Calculated properties

formula & symmetry & system & method & computed smallest direct gap [eV] \\
\hline
ZrS2 & R-3m & -3% biaxial strain in the (0001) plane & evGW0@r²SCAN & 2.758 \\